Computed values

crystal & symmetry & theory & remark & result \\
\hline
Kr & #223 & r2SCAN+D3(BJ) & - & average volume per atom 49.4 Å³ per atom \\
MoSi2-type Au$_2$Al & - & HSE06 & without LO-TO splitting & highest-frequency Γ mode without LO–TO splitting 198 cm⁻¹ \\